First-principles data

1. N vacancy near the heterointerface of Al0.5Ga0.5N grown pseudomorphically on GaN(0001), d = 6.1 Å into Al0.5Ga0.5N from interface 1, (0001) Ga-face of GaN abutting Al0.5Ga0.5N, NN: 2 Al + 2 Ga: DFT-HSE06 (remark: one site in one model; this method missed its lab check) isotropic HFCC (69Ga) of the atom with the largest spin population, charge state 0 1975.4 MHz
2. S on N's site with added H near the interface of SiO2 on the polar faces of GaN, 3.9 Å into the GaN from interface 1, the Ga face, (0001), of GaN against SiO2: DFT-HSE06 (remark: one site in one model; this method missed its lab check) isotropic HFCC (69Ga) of the atom with the largest spin population, charge state +1 2977.1 MHz
3. gallium on the aluminum site near the Al2O3/GaN(0001) interface, 4.9 Å deep in a-Al2O3 on N-face GaN (000-1), interface 2, 5 O neighbours: DFT-HSE06 (remark: one site in one model; this method missed its lab check) isotropic HFCC (69Ga) of the atom with the largest spin population, charge state -1 4513.6 MHz